Calculated properties

W3Mo (R-3m) | r2SCAN | plasma frequency: 7.60 eV | rms Fermi velocity: 9.29 ×10⁵ m/s | resistivity times mean free path: 8.35 ×10⁻¹⁶ Ω m² | lowest plasma frequency: 7.56 eV | highest plasma frequency: 7.69 eV | resistivity times mean free path along best axis: 8.17 ×10⁻¹⁶ Ω m²
manganese(III) metaphosphate (MnP3O9) (Pccn) | r2SCAN+U | energy of formation: -2.35 eV per atom
Ag2PuS3 (Immm) | r2SCAN | energy of formation: -0.96 eV per atom
Y4GaSbS9 (Aea2) | HSE06 | calculated least direct gap: 3.19 eV | calculated band gap with spin-orbit coupling: 3.10 eV | calculated least direct gap with spin-orbit coupling: 3.12 eV [experiment: Y4GaSbS9 (orthorhombic): band gap = 2.06 eV]
Cs2KThAt6 (P4/mmm) | r2SCAN+rVV10 | net moment: 0.10 μB per atom
Eu2Mg(BO3)2 (C2/m) | r2SCAN | effective density of valence states at 300 K: 1e+21 per cm³ | distance to the next valence band of its spin: 0.00 eV
BaAuZn2 (Cmcm) | r2SCAN | colour CIELAB (L*): 80 | colour CIELAB (a*): 1 | colour CIELAB (b*): 4 | colour CIELAB (C*): 5
YRuSb2 (P4/nmm) | r2SCAN | field gradient Vzz (Y): -4.02 ×10²¹ V/m² | field gradient's asymmetry (Y): 0.00
Cs6HI3Cl2 (C2/m) | r2SCAN+rVV10 | volume: 46.7 Å³ per atom
L21 Ru2CrAl, Mössbauer hyperfine parameters of 99Ru | r2SCAN | isomer shift against Ru metal (Ru): -0.20 mm/s | quadrupole coupling (Ru): 0.02 mm/s | field gradient Vzz (Ru): 0.21 ×10²¹ V/m² | field gradient's asymmetry (Ru): 0.37
TlH2Br3 (C2/c) | r2SCAN+rVV10 | mean Bader charge (Tl): 0.74 e | mean Bader charge (H): 0.26 e | mean Bader charge (Br): -0.42 e
Pt2Ag13 (P-1) | r2SCAN | volume: 16.9 Å³ per atom